DFT results

Calculations on the complex formed by an O vacancy and substitutional Ga on the Hf site (VO–GaHf) in ordered Hf0.5Zr0.5O2 in Pc (polar orthorhombic phase, Hf and Zr in alternate (001) planes, charge +2, spin 1/2, on the O site with 2 Hf and 1 Zr at a mean 2.11 Å, about C1 symmetry, nucleus: Zr with 7 O at 2.02 to 2.32 Å, 2.32 Å from the atom with the most spin) with DD-PBE0 on HSE06 geometries (remark: the isotropic part is numerically unsure by about 3 MHz; the isotropic part lacks core polarization) yield a ⁹¹Zr isotropic hyperfine coupling constant of 8.95 MHz.